Computed values

Compound  Symmetry  Case  Theory  Average volume per atom [Å3/atom]
CuZnAlSb2  Pmmm  -  DFT-LDA  20
Hf2 N2 S1  P3̄m1, no. 164  -  GGA-PBEsol  14
Cl6 Cs2 Pb1 Sn1  P4/mmm, no. 123  under biaxial strain of +1% in the (001) plane  GGA-PBE  36
Ag2 In1 Sb1  I4/mmm, no. 139  pressure: 4 GPa  GGA-PBE  21